r2SCAN run on Ta2TiSi3C6 (P3m1), +3.6% shear strain between [0001] and [11-20] (remark: without LO-TO splitting) finished: highest-frequency Γ mode without LO–TO splitting = 787 cm⁻¹
r2SCAN-L run on D022 VNi3 (I4/mmm), +1.6% uniaxial strain along [001], other dimensions held finished: D(E) averaged from about 0.2 eV below to about 0.2 eV above EF = 0.701 states/eV per atom, average Fermi velocity = 2.651 10⁵ m/s, E_strain = 3.117 meV atom⁻¹, tension-positive uniaxial stress = 5.028 GPa
LMBJ run on Ag2KNaSe2 (P-3m1, No. 164) finished: conduction-band effective mass = 0.19 m_e
PET-MAD-S 1.6 (machine-learned potential) run on AgSr (R-3m, No. 166) finished: heat of formation = -0.22 eV per atom
r2SCAN run on Al2Ga4PSb5 (P3m1, No. 156) (remark: without LO-TO splitting) finished: highest-frequency Γ mode without LO–TO splitting = 346 cm⁻¹
r2SCAN+SOC run on C4N2Nb3Ti3 (P4mm, No. 99) finished: volume = 10.5 Å³/atom
HSE06 run on Al4AsSe3 (I4/mmm, No. 139), using the Al4AsS3 cell parameters (remark: without LO-TO splitting) finished: highest-frequency Γ mode without LO–TO splitting = 298 cm⁻¹
r2SCAN run on C2LiS2 (C2/m, No. 12) finished: calculated min. direct gap = 1.600 eV
r2SCAN run on AsGa2In3Sb4 (R3m, No. 160), -2.25% [0001] uniaxial strain finished: min. optical phonon freq. at Γ (imag. as negative) = 27.18 cm⁻¹
r2SCAN run on Bi2O6SnZn (R3, No. 146) finished: conduction-band effective mass = 0.84 m_e
HSE06 run on cubic spinel CdIn2O4 (remark: without LO-TO splitting) finished: highest-frequency Γ mode without LO–TO splitting = 611 cm⁻¹
MACE-MPA-0 (machine-learned potential) run on Ti4V2CN (P-3m1) finished: heat of formation = -0.56 eV per atom